formula & symmetry & system & method & remark & result \\
\hline
lithium bismuth niobium oxide Li$_2$BiNbO$_6$ & R$\bar{3}$ & - & LDA & - & directional harmonic mean hole mass ⟨1/m$_h$*⟩⁻¹ 2.583 m0 \\
tantalum niobium tungsten oxide Ta$_2$NbWO$_8$ & C2/m & +1.2% (001) biaxial strain & PET-OMat-S (machine-learned potential) & doubtful: it relaxed to a cell whose proportions differ from the given one's by over 8% & volume 12 A^3/atom \\
W2MoO9 & P4/mmm & - & PBEsol & - & unit-cell parameter a 3.803 Å; unit-cell edge length c 11.41 Å; density 6.117 g cm⁻³; mean NN distance 1.900 Å \\
Ag$_2$LaPS$_4$ & C2/m & - & PET-OMAD-S (machine-learned potential) & without LO-TO splitting & maximum zone-center phonon frequency (no LO-TO splitting) 283 cm⁻¹ \\